Calculated properties

Formula  Symmetry  System  Theory  Remark  Result
monoclinic Y3Sc2InN6  C2/m  (100) surface plane, slab thickness = 15.0 Å  DFT-PBEsol  -  calculated minimum vertical band gap 0.212 eV
trigonal AuInSb  P3m1  (11-20) surface plane, slab thickness = 6.1 Å  DFT-r2SCAN  -  surface energy 0.5 J/m2
cubic BaSr  Fd-3m  (311) surface plane, slab thickness = 11.5 Å  DFT-r2SCAN  -  density of states N(E) averaged over approximately E_F ± 0.2 eV 1.547 states/eV per atom
Mo4S5Se2Te  -  neutral Mo monovacancy (next to 5 S and 1 Te) in a sheet, 36-atom simulation cell  DFT-r2SCAN  -  vertical distance between the top and bottom atoms 3.662 Å; avg. 1NN radial relaxation around the defect (+ outward, − inward) -0.020 Å; max. displacement of host atoms 0.523 Å
orthorhombic BaAgSi  Immm  -  r²SCAN+SOC  -  calculated band gap 0.0 eV
K2AgAuS2  Amm2  -  MACE-MPA-0 (machine-learned potential)  doubtful: the result may have an error that comes from the set-up or the analysis  G_Hill 14.95 GPa; Hill-averaged Young's modulus 19.93 GPa
NaHgF3  R3c  -  MS0  -  calculated band gap 1.7 eV
trigonal W3VS5Se3  P3m1  neutral W monovacancy (site 2 of 3), vs. pure elements, 36 atoms/cell  r²SCAN+D3(BJ)  -  defect formation energy 5.9 eV